Calculated properties

* rutile (titanium dioxide), substitutional fluorine impurity at the oxygen site (F(O)), spin magnetic moments of 0 and 1 μB in charge states +1 and 0, respectively: HISS (remark: depends on the cell's size; from an extrapolated curve; such values missed their lab check) relaxation energy (charge 0, from the geometry of charge +1) 1.27 eV, Huang Rhys factor (charge 0, from the geometry of charge +1) 24
* alpha-quartz silica in P3221, boron interstitial defect (B(i)), spin magnetic moments of 0 and 1 μB in charge states +3 and +2, respectively: DD-r²SCAN (remark: one charge is never the lowest (negative U); an unsure charge correction; from an extrapolated curve; such values missed their lab check) relaxation energy (charge +2, from the geometry of charge +3) 3.75 eV
* alpha-alumina in R-3c, yttrium-vacancy pair (Y(Al)–V(O)), spin magnetic moments of 1 and 0 μB in charge states +1 and 0, respectively: DD-r²SCAN (remark: such values missed their lab check) relaxation energy (charge +1, from the geometry of charge 0) 1.51 eV, Huang Rhys factor (charge +1, from the geometry of charge 0) 22, effective phonon energy (charge +1, along the +1/0 configuration coordinate) 60 meV, relaxation energy (charge 0, from the geometry of charge +1) 1.47 eV, Huang Rhys factor (charge 0, from the geometry of charge +1) 21, effective phonon energy (charge 0, along the +1/0 configuration coordinate) 61 meV
* C in Fd-3m, In on C's site, net spin 2 μB at charge +1 and 1 μB at charge 0: HISS (remark: such values missed their lab check) relaxation energy (charge +1, from the geometry of charge 0) 0.20 eV, Huang Rhys factor (charge +1, from the geometry of charge 0) 3.0, effective phonon energy (charge +1, along the +1/0 configuration coordinate) 67 meV, relaxation energy (charge 0, from the geometry of charge +1) 0.24 eV, Huang Rhys factor (charge 0, from the geometry of charge +1) 3.1, effective phonon energy (charge 0, along the +1/0 configuration coordinate) 78 meV
* wurtzite gallium nitride in P63mc, calcium-vacancy pair (Ca(Ga)–V(Ga)), spin magnetic moments of 1 and 0 μB in charge states +1 and 0, respectively: r2SCAN (remark: the same atoms are lower as another defect; such values missed their lab check) relaxation energy (charge +1, from the geometry of charge 0) 0.38 eV, Huang Rhys factor (charge +1, from the geometry of charge 0) 10, effective phonon energy (charge +1, along the +1/0 configuration coordinate) 26 meV, relaxation energy (charge 0, from the geometry of charge +1) 0.52 eV, Huang Rhys factor (charge 0, from the geometry of charge +1) 14, effective phonon energy (charge 0, along the +1/0 configuration coordinate) 31 meV
* baddeleyite-type hafnium oxide, titanium-nitrogen pair (Ti(Hf)–N(i)), spin-polarized, total moment 1 μB at charge state -2 and 0 μB at charge state -3, not the lowest-energy structure but a metastable one at charge state -2: HISS (remark: one charge is never the lowest (negative U); the same atoms are lower as another defect; such values missed their lab check) relaxation energy (charge -2, from the geometry of charge -3) 2.01 eV, Huang Rhys factor (charge -2, from the geometry of charge -3) 77, effective phonon energy (charge -2, along the -2/-3 configuration coordinate) 23 meV, relaxation energy (charge -3, from the geometry of charge -2) 1.74 eV, Huang Rhys factor (charge -3, from the geometry of charge -2) 66, effective phonon energy (charge -3, along the -2/-3 configuration coordinate) 23 meV
* c-silicon, boron-silicon pair (B(Si)–Si(i)), spin magnetic moments of 1 and 0 μB in charge states 0 and -1, respectively: DD-r²SCAN (remark: one charge is never the lowest (negative U); such values missed their lab check) relaxation energy (charge 0, from the geometry of charge -1) 0.25 eV, Huang Rhys factor (charge 0, from the geometry of charge -1) 11, effective phonon energy (charge 0, along the 0/-1 configuration coordinate) 22 meV, relaxation energy (charge -1, from the geometry of charge 0) 0.22 eV, Huang Rhys factor (charge -1, from the geometry of charge 0) 10, effective phonon energy (charge -1, along the 0/-1 configuration coordinate) 21 meV
* wurtzite aluminum nitride, substitutional cobalt impurity at the aluminum site (Co(Al)), spin magnetic moments of 3 and 2 μB in charge states -1 and -2, respectively: HISS (remark: such values missed their lab check) relaxation energy (charge -1, from the geometry of charge -2) 0.73 eV, Huang Rhys factor (charge -1, from the geometry of charge -2) 9.2, effective phonon energy (charge -1, along the -1/-2 configuration coordinate) 72 meV, relaxation energy (charge -2, from the geometry of charge -1) 0.68 eV, Huang Rhys factor (charge -2, from the geometry of charge -1) 9.1, effective phonon energy (charge -2, along the -1/-2 configuration coordinate) 65 meV
* HfZrO4 in Pc, S on O's site, on the O site with 1 Hf + 2 Zr neighbours at a mean 2.11 Å, net spin 0 μB at charge 0 and 1 μB at charge -1, in a metastable form at charge 0: HISS (remark: from an extrapolated curve; such values missed their lab check) relaxation energy (charge -1, from the geometry of charge 0) 0.71 eV, Huang Rhys factor (charge -1, from the geometry of charge 0) 15
* β-silicon nitride in P63/m, silicon-hydrogen pair (Si(N)–H(i)), N site type: 3 × Si at mean 1.74 Å, spin polarization 0 μB at q = 0 and 1 μB at q = -1: HISS (remark: one charge is never the lowest (negative U); such values missed their lab check) relaxation energy (charge 0, from the geometry of charge -1) 1.83 eV, relaxation energy (charge -1, from the geometry of charge 0) 1.05 eV
* zinc-blende gallium arsenide, zinc-vacancy pair (Zn(Ga)–V(As)), spin-polarized, total moment 1 μB at charge state +1 and 0 μB at charge state 0, not the lowest-energy structure but a metastable one at charge state 0: DD-r²SCAN (remark: one charge is never the lowest (negative U); from an extrapolated curve; such values missed their lab check) relaxation energy (charge +1, from the geometry of charge 0) 0.65 eV
* 4H-SiC in P63mc, Mg on Si's site next to Mg on Si's site, on the quasi-cubic site of Si and the quasi-cubic site of Si, net spin 2 μB at charge -2 and 1 μB at charge -3: HSE06 (remark: the spin is unsure; the pair isn't bound at some charges; such values missed their lab check) relaxation energy (charge -2, from the geometry of charge -3) 0.24 eV, Huang Rhys factor (charge -2, from the geometry of charge -3) 3.4, effective phonon energy (charge -2, along the -2/-3 configuration coordinate) 57 meV, relaxation energy (charge -3, from the geometry of charge -2) 0.37 eV, Huang Rhys factor (charge -3, from the geometry of charge -2) 4.9, effective phonon energy (charge -3, along the -2/-3 configuration coordinate) 67 meV